According to PBEsol on HSE06 geometries, Na on Mg's site next to Na on Mg's site in MgO (Fm-3m) (charge 0, spin 1, about D2h symmetry, nucleus: Mg with 6 O at 2.07 to 2.19 Å, 2.19 Å from the atom with the most spin, mean of 4 alike) (remark: HSE06, which gave the structure, may spread the hole too far; not a gapped ground state in this method) has a magnesium-25 quadrupole coupling constant eQV_zz/h of 2.24 MHz and a spin density integrated over the atom's Voronoi cell of -0.002 electrons. According to DD-PBE0 on HSE06 geometries, the (Mg_Al + N_O) complex in α-aluminium oxide (charge 0, spin 1, about C1 symmetry, nucleus: Mg with 5 O at 1.90 to 2.13 Å and 1 N at 2.30 Å, part of the defect, 2.3 Å from the atom with the most spin) has a magnesium-25 quadrupole coupling constant eQV_zz/h of 8.12 MHz and a spin density integrated over the atom's Voronoi cell of 0.017 electrons.